DFT results

Task: estimate the DFT (PBEsol) result for cleavage through a sheet of Sn on Co sites in the (0001) plane of Co (P63/mmc) (4.78 Sn per nm² or 1 per 4 primitive cells of the plane, neutral cell, cut between atomic planes 1.98 Å apart) (remark: this method missed its lab check).
Answer: change in the relaxed work of separation per Sn atom (its segregation energy from the crystal to the new surface, negative if it embrittles) -2.19 eV and relative change in the relaxed work of separation (from the pure crystal's) -33.2 %

Task: estimate the r²SCAN+rVV10 on rescaled PBEsol geometries result for cleavage through a sheet of Sn on Fe sites in the (110) plane of elemental iron (Im-3m) (Γ_Sn = 4.55 nm⁻² (1 per 4 primitive 2D cells), cell charge q = 0, cleaved between atomic planes spaced by 1.97 Å) (remark: the same calculation in PBEsol missed its lab check).
Answer: change in the relaxed work of separation per Sn atom (its segregation energy from the crystal to the new surface, negative if it embrittles) -2.02 eV and relative change in the relaxed work of separation (from the pure crystal's) -24.4 %